First-principles data

* Co3Ga3O8 [P4_332]: r²SCAN calculated energy band gap 1.77 eV
* strontium nickelate [C2/c]: rev-vdW-DF2 ΔH_f -1.84 eV per atom
* RuSi3B4C3 [P3m1], (01-13) surface: r²SCAN (remark: perhaps lowered by a distortion) surface energy σ 2.62 J/m2
* Ge2Li3Sn [Cmmm], (010)-oriented surface: r2SCAN+rVV10 surface energy σ 0.63 J/m2
* TcTeV [F-43m]: r2SCAN+rVV10 ΔH_f -0.09 eV per atom
* Zn2Be11S12 [I-4m2]: r²SCAN ΔH_f -1.10 eV per atom
* BaAcScZrO6 [P1]: r²SCAN ΔH_f -3.69 eV per atom
* MoBO3 [R-3c], temperature: 300, grain: 20: r2SCAN+U r2SCAN+U BTE 4ph share of heat-carrying phonon scattering at T = 300 K 3.1 %, MFP above which phonons contribute half of κ_L at 300 K from the Boltzmann transport equation with r²SCAN+U 94.8 nm
* S2Zr3 [P6_3/mmc]: r²SCAN mean atomic volume 19.4 A^3/atom
* Cu6LuO22Ta7 [C2]: r²SCAN bulk modulus K 213 GPa
* LaMnO3 [Pnma]: r²SCAN reflectance difference between polarizations at 633 nm 1 points, mean imaginary relative permittivity ε″ due to interband transitions in the 800–2500 nm range 4.1, ⟨σ_abs⟩/V over the 700–1350 nm band for a small sphere in H₂O 21.9 μm² per μm³, ⟨σ_abs⟩/V over the 400–700 nm band for a small sphere in H₂O 6.2 μm² per μm³
* AgAu2KNa2Se3 [C2/m]: r2SCANh calculated energy band gap 2.86 eV
* CsSb2Zn2 [I4/mmm]: r²SCAN ΔH_f -0.36 eV per atom
* Zr2PdPtSn2 [P-4m2], temperature: 300: r²SCAN c-axis κ_lat at 300 K from first-principles Boltzmann transport (r²SCAN) 11.88 W/m-K, r2SCAN isotope effect P = (κ_pure − κ_nat)/κ_nat on the lattice thermal conductivity at 300 K 5.1 %
* white tin (tin), (301)-oriented surface: r²SCAN (remark: perhaps lowered by a distortion) surface energy σ 0.49 J/m2 [observed: Sn (I41/amd): mean surface energy 0.68 J/m² (polycrystal)]
* Sb2Sn5 [R-3m]: rev-vdW-DF2 mean atomic volume 28.2 A^3/atom
* four-layer hexagonal barium ruthenate, (11-22)-oriented surface: r²SCAN electron work function 3.80 eV
* Ca12Se3F20 [C2/m]: at 0 K, the Pockels tensor maximum r_ij^S 0.00 pm/V, largest clamped electro-optic figure of merit n³r/ε with ε along the field 0.00 pm/V, n³r^S in the optimum orientation 0.0 pm/V
* Cd2HgMgS4 [I-42m]: phonons at Γ and the response to a field (r2SCAN+rVV10) DC dielectric constant specified in the AMSET settings 10.0, effective phonon energy for polar optical scattering 28 meV
* Cd3Se4TeZn2 [Imm2], (100)-oriented surface: r2SCAN+rVV10 surface energy σ 0.43 J/m2
* GaGe2LiN4 [I-42m], temperature: 300: Boltzmann equation in r2SCAN r²SCAN-calculated mean κ_ph at 300 K 77.2 W/m-K, lowest directional κ_L at 300 K (r2SCAN, phonon BTE) 75.06 W/m-K, highest-to-lowest directional ratio of lattice thermal conductivity κ_l at 300 K obtained by solving the BTE with r2SCAN force constants 1.04, mean relative spectral width of the phonon modes at 300 K from Boltzmann transport theory at the r²SCAN level 0.31 %, off-diagonal fraction κ_OD/κ_L at 300 K (BTE, r2SCAN) 0.23 %
* CaSnTe2 [C2/c], gap: HSE06, wavelength: 1064, thickness: 500: r2SCAN with spin-orbit coupling, by independent particles and with the shift to HSE06's gap, at 1064 nm SOC-included sub-direct-gap refractive index at 1064 nm 3.99, birefringence Δn at 1064 nm for a photon energy below the direct gap with spin-orbit coupling included 0.084
* AlLiS4Sn [I-4]: HSE calculated direct band gap 3.71 eV
* Ba10Te24Th [P422]: r2SCAN+rVV10 bulk modulus K 34 GPa